substitutional nitrogen impurity (N_O) in amorphous InGaZnO<sub>4</sub> prepared by melt quenching at 3 K/ps, at an O site originally bonded to In at 2.06 Å, In at 2.09 Å, In at 2.10 Å / HISS (remark: a learned potential made the glass; not checked against measurements, and a related check on crystals missed; one site in one model) / (1+/1−) thermodynamic transition level below the conduction band edge: 1.19 eV / (1+/1−) thermodynamic transition level above the valence band edge: 2.37 eV
diamond cubic Si [Fd-3m], interstitial C next to interstitial O, charge +1, spin 1/2, about Cs symmetry, nucleus: Si with 1 O at 1.77 Å, 1 C at 1.82 Å and 3 Si at 2.32 to 2.59 Å, 1.82 Å from the atom with the most spin, mean of 2 alike / r2SCAN on HSE06 geometries (remark: sensitive to the k-mesh; rough, as it's sensitive to the k-mesh; the isotropic part lacks core polarization) / Fermi-contact hyperfine coupling a for silicon-29: 34.5 MHz / anisotropic ²⁹Si hyperfine constant b (A∥ = a + 2b): 1.00 MHz
a free-standing (110) film of 8 cation layers cut from monoclinic (P21/c) HfO2, at +1.5% biaxial strain, bare / one-shot HSE06 on r2SCAN+rVV10 orbitals and geometries (remark: this method missed its lab check; the k-mesh can miss a band edge) / ionisation energy from the bulk band edge (mean of both faces): 6.87 eV
dissociation of adsorbed CH<sub>3</sub>CNHCH<sub>2</sub> into adsorbed CH<sub>3</sub>CNHCH and H on Ru(10-15) / harmonic transition-state theory on optB88-vdW//rev-vdW-DF2 (remark: the same calculation in rev-vdW-DF2 missed its lab check on barriers) / log10(k<sub>1</sub>/s⁻¹), forward step, T = 200 °C: 8.3 / log10(k<sub>1</sub>/s⁻¹), forward step, T = 300 °C: 9.2 / log10(k<sub>1</sub>/s⁻¹), forward step, T = 400 °C: 9.8 / log10(k<sub>rev</sub>/s⁻¹) at 300 °C, per site at unit coverages: 5.8
amorphous SiO<sub>2</sub> surface bearing 4.1 OH groups per nm², methoxo(methyl)bis(methylcyclopentadienyl)hafnium adsorbed on a full inhibitor layer of bis(dimethylamino)dimethylsilane (bound by SiMe2(NMe2)2 + H* → SiC4H12N* + C2H7N; 2.1 per nm²), 1.45 nm² cell / rev-vdW-DF2//r2SCAN+rVV10 (remark: not checked against measurements; one patch of a glass that a learned potential made; the slab has a lower form) / adsorption energy for molecular (undissociated) adsorption, negative if favourable: -0.88 eV
surface dissociation of HI* to H* + I* on Mo(110) precovered by iodine (6.2 atoms nm⁻²), 1.12 nm² cell / RPBE//rev-vdW-DF2 (remark: any barrier to entering the layer is left out) / transition-state level on the energy profile, with the gas-phase reactant as zero: 0.76 eV